DFT results

Σ43 (556)[1-10] symmetric tilt grain boundary in bcc W; PBEsol (remark: the same calculation in r2SCAN missed its lab check); GBE (grain boundary energy): 2.554 J/m²
H interstitial close to the Si(001)/HfO₂ interface, 7.9 Å into the Si from interface 2, the lower (001) face of Si against HfO2, bonded to 2 Si at charge +1, bonded to 1 Si at charge -1; HSE06 (remark: one site in one model); net spin magnetic moment in charge state 0: 1 μ_B; length of the shortest bond formed by the H atom, with Si, charge state 0: 1.609 Å; q_IAO(H), charge state 0: -0.11 e; largest Hirshfeld-projected spin on any one atom, an Si atom, charge state 0: 0.20 μ_B
amorphous In-Ga-Zn oxide (In:Ga:Zn = 1:1:4), O atom (bonded to 1 In, 1 Ga and 2 Zn; 2.82 Å from the defect) at an O vacancy (charge +2; the missing O was bonded to 1 In, 1 Ga and 1 Zn; nearest metals In at 2.2 Å, Zn at 2.3 Å, Ga at 2.8 Å, Zn at 3.1 Å and Zn at 3.4 Å); HSE06 on r2SCAN geometries (remark: such values missed their lab check; a learned potential made the glass); NQCC C_Q for ¹⁷O: 3.32 MHz
SiO₂(101) surface (α-cristobalite) bearing 4.9 OH/nm² as single silanols, reaction O-H* + HfCp(NMe2)3 → O-Hf(NMe2)3* + CpH (first ligand exchange), lateral cell area of 1.63 nm²; HSE06-D3(BJ)//r2SCAN+rVV10 (remark: r2SCAN+rVV10 missed its lab check on barriers; a higher saddle may lie on the way; other bonds change too); reverse barrier height with respect to the products in their adsorbed state: 1.34 eV
single W atom on free-standing monolayer 1H-MoTe₂ with one Te of the top layer substituted by O; rev-vdW-DF2 on r2SCAN+rVV10 geometries (remark: the same calculation in r2SCAN+rVV10 missed its lab check; the top is a crossing of two electronic states); saddle-point energy for passing through, measured from the free-atom limit: -1.09 eV; E_TS for penetration vs. adatom on the pristine sheet: 0.66 eV
NiSi (No. 62), free-standing (100) slab, 0.77 nm thick,, 12 atomic layers, Si termination top and bottom, bulk-truncated d_12(Si–Ni) = 0.87 Å, ordered Cl adatoms (5.4 nm⁻²) on the top face only, 300 K, I ∥ [001]; RPBE on rescaled r2SCAN geometries (remark: not checked against measurements); ballistic-limit G/W (chemical potential shift Δμ = -0.2 eV): 3.50 G₀/nm; ballistic-limit G/W (chemical potential shift Δμ = -0.1 eV): 3.30 G₀/nm; ballistic-limit G/W (chemical potential shift Δμ = +0.1 eV): 3.77 G₀/nm; ballistic-limit G/W (chemical potential shift Δμ = +0.2 eV): 3.37 G₀/nm
reaction AlH(N(CH3)2)2* → Al(N(CH3)2)2* + H* on Al-terminated γ-TiAl(110); RPBE//rev-vdW-DF2 (remark: this method puts whole depositions too far uphill); Δ_rE for separately adsorbed species: -0.31 eV
gas-phase protolysis Cu(acac)2 + HCl → Cu(acac)Cl + Hacac, Hacac: acetylacetone (enol), acac: acetylacetonate; r2SCAN-D4//ωB97X-D3(BJ) (remark: the same calculation in ωB97M-V missed its lab check on transition metals' reaction enthalpies); enthalpy of reaction at 298 K: 14.2 kJ/mol
gas-phase dissociation MoF5(NHMe) → MoF5 + NHMe; r2SCAN-D4//ωB97X-D3(BJ) (remark: not checked against measurements); dissociation energy at 0 K: 2.40 eV
the reactant complex of the gas-phase oxidative addition Rh(C2H4)(acac) + Si2H6 → Rh(C2H4)(SiH3)2(acac), singlet; acac: acetylacetonate; r2SCAN-D4//ωB97X-D3(BJ) (remark: not checked against measurements); 298 K enthalpy referenced to the isolated reactants: -187.8 kJ/mol
gaseous Cu(OH)2, name: dihydroxocopper; ωB97M-V//ωB97X-D3(BJ) (remark: spin-contaminated); cation relaxation energy (E_relaxed − E_neutral geometry): -0.19 eV
aqueous Si-Cl scission on post-halogen-etch Si (SiH(SiH₃)₂-Cl cluster) with F⁻ as the attacking species, associative attack at 1 molar etchant, with 3 more water molecules included explicitly; ωB97M-V/SMD//B3LYP-D4 (remark: this method missed its lab check; no saddle was found, so a constrained structure stands in for it; in ωB97M-V/SMD it lies below a neighboring minimum, so is no barrier from that side); free energy of the Si–F bond-forming transition state TS1 relative to the isolated reactants at 25 °C: 30.0 kJ/mol
F_O in amorphous In-Ga oxide (In:Ga = 1:2), on a threefold O site with Ga (1.84, 1.88 Å) and In (2.17 Å) neighbors in the defect-free host, Fermi energy at the conduction band edge, with respect to ½F₂ and ½O₂; HSE06 (remark: a learned potential made the glass; not checked against measurements; one site in one model); formation energy at charge +1: -0.27 eV
La- and Mo-codoped o-HfO₂ (Pca2₁), La at 6.25% and Mo at 3.12% of the cation sublattice, zero stress, one Hf₂₉La₂MoO₆₄ special quasirandom structure (SQS); PBEsol (remark: not checked against measurements); Hill-averaged bulk modulus: 198 GPa; G_H: 100 GPa
disordered RuO₂ adlayer on Ru(0001) with surface OH coverage of 3.8 per nm² (model of native RuOx on Ru), reaction O-H* + HfCl4 → O-HfCl3* + HCl at a full inhibitor layer of (dimethylamino)trimethylsilane (bound by SiMe3(NMe2) + H* → SiC3H9* + C2H7N; 2.5 per nm²), 10 Pa gas pressure, 1.57 nm² cell; transition-state theory on r2SCAN+rVV10 (remark: not checked against measurements; from a constrained structure, not a true saddle; one patch of a glass that a learned potential made; other bonds change too; the inhibitors move aside, over an unknown barrier; the top may be a constrained point on the way into the layer; with estimated vibrations); log10 of net reaction events per site per second at 150 °C, disregarding competing reactions: -4.1; log10 of net reaction events per site per second at 250 °C, disregarding competing reactions: -3.4; log10 of net reaction events per site per second at 350 °C, disregarding competing reactions: -3.0
Cl-covered Si(001)-2×1, reaction GeCl2(g) + Cl* → GeCl3* (insertion in a surface bond) at a surface Ge atom next to Ge, lateral cell area of 2.36 nm²; transition-state theory on ωB97M-V//r2SCAN+rVV10 with a CCSD(T) cluster correction (remark: not checked against measurements); common logarithm of the barrier-crossing frequency per free site, in s⁻¹, from the gas at 1 Torr and 400 °C: -2.9; common logarithm of the barrier-crossing frequency per free site, in s⁻¹, from the gas at 1 Torr and 600 °C: -2.0; common logarithm of the barrier-crossing frequency per free site, in s⁻¹, from the gas at 1 Torr and 800 °C: -1.3; common logarithm of the barrier-crossing frequency per free site, in s⁻¹, from the gas at 1 Torr and 1000 °C: -0.9; log10(k/s⁻¹) from the adsorbed state at 400 °C: 5.8; log10(k/s⁻¹) from the adsorbed state at 600 °C: 7.1
In-Ga-O in the amorphous phase (In:Ga at. ratio 1:1), O atom (bonded to 2 In and 1 Ga; 3.91 Å from the defect) at an O vacancy holding two H (charge 0; as two H on metals; the missing O was bonded to 1 In and 2 Ga; nearest metals Ga at 1.9 Å, Ga at 2.0 Å, In at 2.2 Å, In at 3.2 Å and Ga at 3.2 Å); HSE06 on r2SCAN geometries (remark: such values missed their lab check; a learned potential made the glass); NQCC C_Q for ¹⁷O: 5.30 MHz
diamond (C), Nb on a lattice site (Nb_C), charge state +1, off-center Nb, free-carrier scattering neglected, defect concentration 1×10²⁰ cm⁻³; HSE06 (partly with r2SCAN force constants) + T-matrix and Boltzmann transport (remark: the same calculation in r2SCAN missed its lab check on dopants that give free carriers; from a small supercell, whose images affect the defect strongly); lattice thermal conductivity κ_L at 200 K: 774 W/m·K; lattice thermal conductivity κ_L at 400 K: 415 W/m·K; lattice thermal conductivity κ_L at 600 K: 372 W/m·K
C14 Laves phase KAu₂ (No. 194), geometry optimized at the r²SCAN level; LAK + Boltzmann transport with a constant relaxation time (remark: the same calculation in r2SCAN missed its lab check on Hall coefficients for a constant mean free path); normal Hall coefficient at 295 K (low field along a, negative for n-type conduction): -1.38 ×10⁻¹⁰ m³/C; 295 K low-field ordinary Hall coefficient (B along c, electrons negative, holes positive): -2.03 ×10⁻¹⁰ m³/C; direction-averaged initial slope dρ_H/dB of the ordinary Hall resistivity at 295 K (negative if electron-like): -1.59 ×10⁻¹⁰ m³/C
a-Al₂O₃ with a surface OH coverage of 7.2 per nm², reaction O-H* + Mo(NtBu)2(NMe2)2 → O-Mo(NtBu)2(NMe2)* + HNMe2 (Mo(NtBu)2(NMe2)2 = bis(tert-butylimido)bis(dimethylamido)molybdenum) at a full inhibitor layer of acetylacetone (enol) (bound by Hacac + OH* → C5H7O2* + H2O; 3.6 per nm²), less one molecule per cell,, slab cell with a surface area of 1.11 nm²; rev-vdW-DF2//r2SCAN+rVV10 (remark: not checked against measurements; one patch of a glass that a learned potential made; the slab has a lower form); E(adsorbed products) − E(separated reactants): 0.65 eV; energy of the separated products relative to the separated reactants: 0.81 eV
[Co(NO₃)(H₂O)₅]⁺ cation in water, octahedral, quartet, ligand bound by 1 O; ligand, in any protonation state: nitrate; B3LYP-D4/C-PCM with no outer waters; d(O–H) of the most positively charged hydrogen: 0.971 Å; zero-point vibrational energy (ZPVE): 364.2 kJ/mol; coordination number of Co: 6
transition state of the gas-phase protolysis NiCp2 + HCOOH → Ni(HCOO)Cp + CpH, along the triplet reaction path; ωB97X-D3(BJ); modulus of the imaginary frequency ω‡: 1408 cm^-1; Hirshfeld fragment charge (first reactant): 0.12 e; net unpaired spin population on the atoms from the first reactant: 1.94
a-Ga₂O₃, Ga atom (bonded to 6 O; 3.98 Å from the defect) at interstitial H (charge +1; as a hydroxyl; nearest metals Ga at 2.4 Å, Ga at 2.5 Å, Ga at 2.7 Å, Ga at 3.1 Å and Ga at 3.3 Å); r²SCAN (remark: not checked against measurements; a learned potential made the glass; includes a lasting rearrangement of the glass; without the cell's charged background, about 0.2 eV higher per unit of positive charge; with the core hole its sign may differ); initial-state Ga 1s core-level shift (CLS) from the mean Ga binding energy in the defect-free film: -0.22 eV; ΔE_B(Ga 1s, initial state) with respect to the same site in the defect-free cell: 0.00 eV
the gas-phase ligand exchange MoI4 + AlCl3 → MoClI3 + AlCl2I; ωB97X-D3(BJ); entropy change of the reaction at 298 K and 1 bar: 26.4 J/(mol K); vibrational zero-point term in Δ_rH: -0.1 kJ/mol